{"formula": "the gas-phase dissociative ionization e⁻ + GeH2(NMe2)2 → GeH(NMe2)2 + H⁺ + 2 e⁻", "xc": "B2GP-PLYP-D3(BJ)//ωB97X-D3(BJ)", "remark": "not checked against measurements", "0 K thermochemical threshold energy [eV]": 16.93}
{"formula": "electron-impact cracking of MoF(NH2) gas to Mo(NH2)⁺ + F + 2e⁻", "xc": "PBE0-D3(BJ)//ωB97X-D3(BJ)", "remark": "not checked against measurements", "0 K thermochemical threshold energy [eV]": 12.23}
{"formula": "MoCl2Br + Cl⁺ + 2e⁻ channel in the electron ionization of gas-phase MoCl3Br", "xc": "r²SCAN-D4//ωB97X-D3(BJ)", "remark": "not checked against measurements", "0 K thermochemical threshold energy [eV]": 16.70}
{"formula": "SnOCl + Cl⁺ + 2e⁻ channel in the electron ionization of gas-phase SnOCl2", "xc": "r²SCAN-D4//ωB97X-D3(BJ)", "remark": "not checked against measurements", "0 K thermochemical threshold energy [eV]": 15.87}
{"formula": "the gas-phase ion-pair formation e⁻ + RuCl2(CO)2 → RuCl2(CO)⁻ + CO⁺ + e⁻", "xc": "CCSD(T)//ωB97X-D3(BJ)", "remark": "not checked against measurements", "0 K thermochemical threshold energy [eV]": 12.30}
{"formula": "gas-phase dissociative ionization e⁻ + SnCl4(NMe3) → SnCl4⁺ + NMe3 + 2 e⁻", "xc": "PBE0-D3(BJ)//ωB97X-D3(BJ)", "remark": "not checked against measurements", "0 K thermochemical threshold energy [eV]": 11.85}
{"formula": "gas-phase DEA reaction RhHCl + e⁻ → RhH⁻ + Cl", "xc": "CCSD(T)//ωB97X-D3(BJ)", "remark": "not checked against measurements; spin-contaminated", "0 K thermochemical threshold energy [eV]": 2.24}
{"formula": "gas-phase DEA reaction LaH2(OH) + e⁻ → LaH(OH)⁻ + H", "xc": "r²SCAN-D4//ωB97X-D3(BJ)", "remark": "not checked against measurements", "0 K thermochemical threshold energy [eV]": 2.27}
{"formula": "the gas-phase dissociative electron attachment e⁻ + Si(nPr)F2 → Si(nPr)F + F⁻", "xc": "PBE0-D3(BJ)//ωB97X-D3(BJ)", "remark": "not checked against measurements", "0 K thermochemical threshold energy [eV]": 2.00}
{"formula": "gas-phase electron-impact dissociative ionization WF + e⁻ → W⁺ + F + 2e⁻", "xc": "r²SCAN-D4//ωB97X-D3(BJ)", "remark": "not checked against measurements; includes a large, rough spin-orbit shift", "0 K thermochemical threshold energy [eV]": 13.34}
{"formula": "the gas-phase ion-pair formation e⁻ + HfCl4(OH2) → HfCl3(OH2)⁺ + Cl⁻ + e⁻", "xc": "B2GP-PLYP-D3(BJ)//ωB97X-D3(BJ)", "remark": "not checked against measurements", "0 K thermochemical threshold energy [eV]": 7.71}
{"formula": "dissociative electron attachment to gas-phase ZnF(NH2) yielding F⁻ and Zn(NH2)", "xc": "CCSD(T)//ωB97X-D3(BJ)", "remark": "not checked against measurements", "0 K thermochemical threshold energy [eV]": 2.17}
{"formula": "dissociative electron attachment to gas-phase YCl2 yielding Cl⁻ and YCl", "xc": "CCSD(T)//ωB97X-D3(BJ)", "remark": "not checked against measurements", "0 K thermochemical threshold energy [eV]": 1.27}
{"formula": "the gas-phase ion-pair formation e⁻ + AsEt2 → AsEt⁻ + C2H5⁺ + e⁻", "xc": "CCSD(T)//ωB97X-D3(BJ)", "remark": "not checked against measurements", "0 K thermochemical threshold energy [eV]": 9.68}
{"formula": "the gas-phase dissociative electron attachment e⁻ + GeH3(vinyl) → GeH2(vinyl)⁻ + H", "xc": "ωB97M-V//ωB97X-D3(BJ)", "remark": "not checked against measurements", "0 K thermochemical threshold energy [eV]": 1.91}
{"formula": "gas-phase DEA reaction ZrCl3(O2CH) + e⁻ → ZrCl2(O2CH)⁻ + Cl", "xc": "B2GP-PLYP-D3(BJ)//ωB97X-D3(BJ)", "remark": "not checked against measurements; a ground state's spin is unsure", "0 K thermochemical threshold energy [eV]": 3.71}